DFT results

## Co (cobalt metal) (#225), indium as a solute on the (111) face, vicinal (332) face without reconstruction, 11.3 Å terraces separated by close-packed B ledges (triangular microfacets), one In solute per 7.3 Å of ledge, replacing an outermost-layer Co atom at the foot of the ledge
RPBE on rescaled PBEsol geometries results
local magnetic moment on In: 0.1 μ_B

## C (carbon) (#227), In_C at the (111) intrinsic stacking fault, 0 charge state, its own carrier present, heavy-doping regime
r²SCAN results
magnetic moment of In at the site nearest the fault plane: 0.11 μ_B
magnetic moment of In far from the fault: 0.12 μ_B